- Au3Se4Ta (P-43m, no. 215): DFT (LDA) hole mass (harmonic mean over directions) 0.447 m_e
- C2Si3 (Cm): hybrid DFT (HSE06) formation energy 0.56 eV per atom